DFT results

Sc5SiTe4 (100) (I4/m, no. 87), 13.6 Å thick film by HSE06 -> calculated energy band gap 0.00 eV
ZnPb2O2Cl2 (C2/m, no. 12), ultrathin sheet, thickness of 2 layers by r²SCAN+rVV10 -> calculated min. direct gap 3.184 eV
HgTlCl3 (Pnma, no. 62) by PET-MAD-S 1.6 (machine-learned potential) -> E_f -0.99 eV/atom
Fe2MnSi (Fm-3m, no. 225), Ti_{Fe}, 1-in-16 replacement by PBEsol -> average DOS within approximately ±0.4 eV of the Fermi level 0.894 states/eV per atom, spin polarization ratio near the Fermi energy 61.03 %, total spin moment per cell 25.36 Bohr magnetons, highest spin magnetic moment among all atomic sites 2.397 Bohr magnetons